Formula; Case; Functional; Remark; Work function with the adsorbate [eV]
adsorbate-free Mo(110); intact adsorbed tBuNH2, surface coverage 0.89 nm⁻²; r2SCAN on r2SCAN+rVV10 geometries; -; 3.48
clean (001)-oriented C54 TiSi2 surface; intact adsorbed Ti(NMe2)4, surface coverage 0.64 nm⁻²; r2SCAN on r2SCAN+rVV10 geometries; "the thin slab distorts; the surface is metastable, as it has a lower form; partly dissociated, with a bond stretched by over 18%"; 3.20